Simulation summary

pristine α-Al2O3(0001), Cl atom (in Cl5Si2; bonded to Si, and to Al of the surface; Cl-Si 2.39 Å, Cl-surface Al 2.39 Å) of reacted Si2Cl6 (split into Cl5Si2 (on Al and O) and Cl (on Al)), surface concentration Γ = 0.73 nm⁻²; PBEsol ΔSCF on r2SCAN+rVV10 geometries (remark: its lab check passed, but had no case like this; other products may be lower); Cl 2p3/2 core-electron binding energy (CEBE) from the adsorbate-free substrate's vacuum level on a scale anchored to one measured line: 203.83 eV
bare Mo(110), Cl atom (in Cl3Si; bonded to Si, and to Mo of the surface) of the adsorbed product of the step SiCl4 → SiCl3* + Cl*, coverage 0.89 per nm²; RPBE ΔSCF on r2SCAN+rVV10 geometries (remark: its lab check passed, but had no case like this; the product may have lower forms); chlorine 2p3/2 electron binding energy below the Fermi level after calibration against a single experimental peak: 199.35 eV
monoclinic HfO2(-111) hydroxylated to 2.3 bridged and 2.3 terminal OH groups/nm², Cl atom (bonded to Hf of the surface; accepting an H bond from O) of reacted Si2Cl6 (split into Cl5Si2 (on Hf and O) and Cl (on Hf)), surface concentration Γ = 0.76 nm⁻²; HSE06 ΔSCF on r2SCAN+rVV10 geometries (remark: its lab check passed, but had no case like this; other products may be lower); Cl 2p3/2 core-electron binding energy (CEBE) from the adsorbate-free substrate's vacuum level on a scale anchored to one measured line: 202.70 eV
Si(100)-(2×1), with one H on each dimer atom, Cl atom (in Cl5Si2; bonded to Si; one of 5 alike) of the adsorbed product of the step Si-H* + Si2Cl6 → Si-Si(SiCl3)Cl2* + HCl (SiCl3 = trichlorosilyl), coverage 0.85 per nm²; HSE06 ΔSCF on r2SCAN+rVV10 geometries (remark: its lab check passed, but had no case like this; the product may have lower forms); Cl 2p3/2 core-electron binding energy (CEBE) from the adsorbate-free substrate's vacuum level on a scale anchored to one measured line: 204.91 eV
pristine copper (111) substrate, Cl atom (bonded to 3 Cu of the surface; one of 2 alike) of reacted GaCl3 (split into ClGa (on Cu) and 2 × Cl (on Cu)), surface concentration Γ = 1.14 nm⁻²; PBEsol ΔSCF on r2SCAN+rVV10 geometries (remark: its lab check passed, but had no case like this; other products may be lower); chlorine 2p3/2 electron binding energy below the Fermi level after calibration against a single experimental peak: 198.35 eV
pristine tungsten (110) substrate, Cl atom (bonded to 3 W of the surface; one of 2 alike) of reacted SiH2Cl2 (split into SiH2 (on W) and 2 × Cl (on W)), surface concentration Γ = 0.88 nm⁻²; RPBE ΔSCF on r2SCAN+rVV10 geometries (remark: its lab check passed, but had no case like this; other products may be lower); chlorine 2p3/2 electron binding energy below the Fermi level after calibration against a single experimental peak: 199.70 eV
Si3N4 (amorphous, 4.3 NH2 + 4.3 NH per nm²), Cl atom (bonded to Hf; one of 4 alike) of intact adsorbed HfCl4, surface concentration Γ = 0.86 nm⁻²; r2SCAN ΔSCF on r2SCAN+rVV10 geometries (remark: its lab check passed, but had no case like this; one small patch, and a learned potential made the glass; the surface is metastable, as it has a lower form); Cl 2p3/2 core-electron binding energy (CEBE) from the adsorbate-free substrate's vacuum level on a scale anchored to one measured line: 202.37 eV
bare Ru(0001), Cl atom (in Cl2Mo; bonded to Mo, and to Ru of the surface; one of 2 alike) of the adsorbed product of the step MoCl3* → MoCl2* + Cl* (earlier: MoCl5 dissociates at its bond to Cl, then the fragment gives Cl to the face), coverage 0.99 per nm²; r2SCAN ΔSCF on r2SCAN+rVV10 geometries (remark: its lab check passed, but had no case like this; the product may have lower forms); chlorine 2p3/2 electron binding energy below the Fermi level after calibration against a single experimental peak: 198.70 eV
pristine iridium (111) substrate, Cl atom (bonded to 3 Ir of the surface; one of 2 alike) of reacted PCl3 (split into ClP (on Ir) and 2 × Cl (on Ir)), surface concentration Γ = 0.98 nm⁻²; PBEsol ΔSCF on r2SCAN+rVV10 geometries (remark: its lab check passed, but had no case like this; other products may be lower); chlorine 2p3/2 electron binding energy below the Fermi level after calibration against a single experimental peak: 198.77 eV
clean RuAl(110) surface, Cl atom (in Cl2MoO2; bonded to Mo) of reacted MoO2Cl2 (split into Cl2MoO (on Al and Ru) and O (on Al and Ru)), surface concentration Γ = 1.00 nm⁻²; RPBE ΔSCF on r2SCAN+rVV10 geometries (remark: its lab check passed, but had no case like this; other products may be lower); chlorine 2p3/2 electron binding energy below the Fermi level after calibration against a single experimental peak: 198.22 eV
bare, unpassivated amorphous InGaZnO4, Cl atom (in ClMoO2; bonded to Mo) of reacted MoO2Cl2 (split into ClMoO2 (on Ga and O) and Cl (on Zn)), surface concentration Γ = 0.86 nm⁻²; r2SCAN ΔSCF on r2SCAN+rVV10 geometries (remark: its lab check passed, but had no case like this; one small patch, and a learned potential made the glass; other products may be lower); Cl 2p3/2 core-electron binding energy (CEBE) from the adsorbate-free substrate's vacuum level on a scale anchored to one measured line: 206.03 eV
α-quartz SiO2(0001) with 9.7 geminal silanols per nm², Cl atom (bonded to B; one of 3 alike) of intact adsorbed BCl3, coverage 0.70 per nm²; r2SCAN ΔSCF on r2SCAN+rVV10 geometries (remark: its lab check passed, but had no case like this); Cl 2p3/2 core-electron binding energy (CEBE) from the adsorbate-free substrate's vacuum level on a scale anchored to one measured line: 204.87 eV
bare NiSi(010), in the setting Pnma, whose b is the shortest axis, Cl atom (bonded to Si of the surface) of reacted HCl (split into Cl (on Si) and H (on Si)), coverage 0.89 per nm²; PBEsol ΔSCF on r2SCAN+rVV10 geometries (remark: its lab check passed, but had no case like this; the thin slab distorts; the surface is metastable, as it has a lower form; other products may be lower); chlorine 2p3/2 electron binding energy below the Fermi level after calibration against a single experimental peak: 198.65 eV